Computed values

Compound & Symmetry & System & Method & Remark & Result \\
\hline
InGaZnO$_{4}$ (amorphous, low density, 4.75 g/cm³) & - & O atom (neighbours Ga at 1.85 Å (which has 4 O), Zn at 2.01 Å (3 O), In at 2.06 Å (4 O)), undefected host, quenched structure no. 2, broadening width 1 eV, energies corrected to reproduce the experimental peak in ZnO & r²SCAN with a full core hole & such values missed their lab check; a learned potential made the glass & O K-edge XANES onset energy at σ = 0.25 Mb 531.68 eV; O K-edge XAS intensity-weighted average energy (IWAE, 528–548 eV) 538.31 eV; oxygen K-edge absorption peak energy (1st of 2 peaks) 533.0 eV; energy of the 2nd of 2 maxima in the oxygen K-edge X-ray absorption spectrum 535.3 eV \\
quartz (silicon dioxide) & P3$_{2}$21 & O monovacancy (VO), charge +1, spin 1/2, about C1 symmetry, nucleus: O with 2 Si at 1.61 Å, 3.58 Å from the atom with the most spin & DFT-HSE06 & this charge is never the stable one & ¹⁷O HFC principal value A$_{ii}$ (lowest in magnitude) -2.56 MHz; ¹⁷O HFC principal value A$_{ii}$ (second largest in magnitude) -2.60 MHz; principal component of A(¹⁷O) with the largest absolute value -4.60 MHz; core-polarization contribution to the ¹⁷O isotropic hyperfine coupling constant 0.32 MHz \\
(2×1)-reconstructed Si(100) carrying one F on every dimer atom & - & etch step (*Ge)2SiF2 + HF(g) → (*Ge)SiF3 + *GeH (HF breaking the Si-Ge back bond; once the site has reacted with 1 F2; Ge in place of three of the site's Si neighbours), in-plane supercell area: 1.18 nm2 & transition-state theory on HSE06-D3(BJ)//r²SCAN+rVV10 with a ωB97M-V cluster correction & r2SCAN+rVV10 missed its lab check on barriers & log10 of the rate of passing over the activation barrier in s⁻¹ per available site, gas reactant at 1 Torr, 25 °C -14.1; log10 of the rate of passing over the activation barrier in s⁻¹ per available site, gas reactant at 1 Torr, 250 °C -7.1; log10 of the rate of passing over the activation barrier in s⁻¹ per available site, gas reactant at 1 Torr, 600 °C -3.2; common logarithm of the elementary-step rate constant in s⁻¹ at 25 °C, referenced to the adsorbed state -8.7; common logarithm of the elementary-step rate constant in s⁻¹ at 250 °C, referenced to the adsorbed state 0.1 \\
the reaction SiHSiH* → 2 SiH* on Mo(321) & - & - & RPBE//rev-vdW-DF2 & - & activation energy from the adsorbed reactant 0.47 eV \\
free-standing HfO$_{2}$ slab (parent phase: polar orthorhombic Pca21, orientation: (001), cation layers: 8) & - & polar along c, unpassivated, lateral cell optimized, areas and face polarities as cut & r²SCAN+rVV10 & not checked against measurements; the film left that phase as it relaxed, and what it became depends on the search & average metal–oxygen bond distance for O bonded to 2 cations at the positively poled surface 2.00 Å; mean QTAIM charge of O with 2 nearest-neighbour cations at the polarisation's positive face -1.26 e; average metal–oxygen bond distance for O bonded to 3 cations at the positively poled surface 2.05 Å; mean QTAIM charge of O with 3 nearest-neighbour cations at the polarisation's positive face -1.29 e; average metal–oxygen bond distance for O bonded to 4 cations at the positively poled surface 2.22 Å; mean QTAIM charge of O with 4 nearest-neighbour cations at the polarisation's positive face -1.37 e \\
Rh thermal ALD on Rh(111) with Rh(C$_{2}$H$_{4}$)$_{2}$(acac) as precursor and N$_{2}$O as co-reactant & - & doses: 10 Pa for 2 s then 100 Pa for 10 s, with 5 s purges, acac: acetylacetonate & a mean-field microkinetic model on r²SCAN+rVV10//rev-vdW-DF2 (worse than guessing on published processes) & this model missed its lab check; the model has no sink for the precursor's carbon, so any that stays limits growth; the slab's lower magnetic state isn't used; no growth of Rh, with solid C favoured; that may be false, as this functional puts deposition too far uphill & net GPC (Rh, 100 °C) 0.00 atoms/nm² \\
isolated neutral He–La atom pair & - & interaction energy as a fraction of the bare internuclear repulsion, lowest state identified & scalar-relativistic r²SCAN & not checked against measurements & interatomic screening function at 0.1 Å separation 0.461; interatomic screening function at 0.125 Å separation 0.399; interatomic screening function at 0.15 Å separation 0.351; interatomic screening function at 0.2 Å separation 0.278; interatomic screening function at 0.25 Å separation 0.220; interatomic screening function at 0.3 Å separation 0.176 \\
bare Cu(111) surface & - & reaction RuO4 → RuO3* + O* at a full inhibitor layer of 1,2,4-triazole (bound by triazole → C2H2N3* + ½ H2; 5.4 per nm²), less one molecule per cell,, cell footprint 1.48 nm², gas pressure set to 10 Pa & transition-state theory on r²SCAN+rVV10 & not checked against measurements; an unconfirmed saddle; the inhibitors move aside, over an unknown barrier; the product can fall back, so it assumes a further step that takes 1 s; with estimated vibrations & log10 of the site-normalized net reaction rate in s⁻¹ at 150 °C, with competing channels neglected -6.3; log10 of the site-normalized net reaction rate in s⁻¹ at 250 °C, with competing channels neglected -4.9; log10 of the site-normalized net reaction rate in s⁻¹ at 350 °C, with competing channels neglected -4.0 \\
dissociation of adsorbed CH$_{3}$N(C)CH$_{2}$ into adsorbed CH$_{3}$N(C)CH and H on Ru(0001) & - & - & rev-vdW-DF2 & this method missed its lab check & activation energy from the adsorbed reactant 0.63 eV \\
SiO$_{2}$ on strain-relaxed Si$_{0.25}$Ge$_{0.75}$(001) & - & O atom (bonded to 2 Si at 1.62 to 1.63 Å with an angle of 137°; 5.7 Å into the amorphous SiO2 from the interface) in a stack & r²SCAN ΔSCF on HSE06 geometries & atoms' shifts narrowly missed their lab check; one small model of the interface; the alloy is an ordered stand-in & E$_{B}$ − ⟨E$_{B}$⟩ for O 1s (average taken inside the amorphous SiO$_{2}$) 0.00 eV \\